DFT results

* O vacancy with added H near the amorphous Al₂O₃/amorphous InGa₃Zn₂O₈ interface, distance from interface 2 into the amorphous InGa₃Zn₂O₈: 0.8 Å: TASK (remark: one site in one model; a metastable level in HSE06; the glass itself may hold the carrier; the passivant doesn't stay bonded at the defect; includes a wider rearrangement of the stack; the same calculation in HSE06 missed its lab check) Et − Ev (+2/+1), a-InGa₃Zn₂O₈ 0.58 eV